* PtPd₂Te₃Se₃ in #146, ultrathin sheet, layer count 4: rVV10 density of states within about 0.2 eV of the Fermi energy 0.433 states/eV per atom
* Pd5Au in Cmmm, (010) surface, 11.7 Å film: hybrid DFT (HSE06) (remark: doubtful: it includes the strain energy of another functional's geometry) specific surface energy 1.5 J/m²
* Ba₂Zn₂Al in #12, (010) surface plane, 9.9 Å thick layer: r2SCAN+SOC (remark: doubtful: it includes the strain energy of another functional's geometry) specific surface energy 0.5 J/m²
* VPd₅ in #65, (010) surface plane, 22.8 Å thick layer: DFT (r2SCAN) work function 4.7 eV
* Na2SnF6 in P-31m, neutral F vacancy, 27-atom cell, from the pure elements: DFT (LDA) (remark: doubtful: it includes the strain energy of another functional's geometry) formation enthalpy 4.9 eV
* La₂AuP₂O in #12, (110) surface plane, 11.9 Å thick layer: HSEsol+SOC electron affinity χ 2.3 eV
* Fr₅HF₄ in #87: PET-MAD-S 1.6 (machine-learned potential) (remark: without LO-TO splitting) highest Γ-point phonon frequency 317 cm^-1
* HfRh2Ga in I4/mmm, neutral Hf vacancy, 32-atom cell, from the pure elements: DFT (PBEsol) formation enthalpy 3.7 eV
* CaMg₅Ag₂ in #71, (010) surface plane, 4.3 Å thick layer: DFT (PBEsol) work function 3.3 eV
* Zr₂VFe₃ in #194: DFT (PBEsol) formation energy from the elements -0.3 eV atom⁻¹
* famatinite-type Cu₃SbSe₄, Ag_Cu (site 1 of 2), 1/12 substitution: hybrid DFT (HSE06) density of states within about 0.4 eV of the Fermi energy 0.114 states/eV per atom
* AuCu4Zn4 in I4/mmm: WC density of states within about 0.4 eV of the Fermi energy 0.268 states/eV per atom
* zirconium diiodide (ZrI₂), S_I (site 1 of 2) in a sheet, 1/24 substitution: WC (remark: doubtful) ionisation energy 3.7 eV
* AgCdGaTe₃ in #8, (010) surface plane, 4.4 Å thick layer: r2SCAN+D3(BJ) ionisation energy 5.3 eV
* Zr₃MoVRuSi₃ in #6: rSCAN (remark: doubtful: it includes the strain energy of another functional's geometry) excess enthalpy over a mechanical mixture of Amm2 Zr₃MoRu₂Si₃ and Amm2 Zr₃MoV₂Si₃ 15.01 meV per atom
* CaCo2BP in I4mm: DFT (PBEsol) incompressibility 98 GPa